According to DD-RSH-CAM, Cd1 Te1 (Pmmn) has a calculated bandgap of 1.83 eV. Measurements on Cd1 Te1 (sphalerite, F-43m) find a band gap of 1.5 eV (at Γ). At the DFT-r2SCAN level, Pt1 Ru2 (I4/mmm) shows an electrical resistivity at 300 K of 8.1 μΩ cm.